Computed values

With r2SCAN, we obtain for Sc₆TeO₁₂ (#148) a mean electron mass of 1.77 m_e.
Calculations on Ba₂LaTaO₆ (#14) ((010) in-plane biaxial strain of -1.2%) with HSE06 yield a longest distance from La to its first shell of neighbours of 2.387 Å and a strain normal to the (010) plane of 1.113 %.